Simulation summary

Within r2SCAN+rVV10, a Mo atom (bonded to O and 4 Cl, and to 2 O of the surface) of intact adsorbed MoOCl4 on hydroxylated monoclinic ZrO2(-111), with 4.5 bridging OH per nm² (coverage 0.75 per nm²) (remark: a bond of the surface opens) is found to have a r(Mo-O) of 1.68 Å, a shortest Mo-Cl bond distance of 2.33 Å, a maximum Mo–Cl bond length of 2.60 Å, a minimum adsorbate–substrate bond length d(Mo–O) of 2.06 Å, a longest Mo–O bond length to the surface of 2.07 Å and a perpendicular height above the outermost heavy atom of the adsorbate-free substrate of 1.3 Å.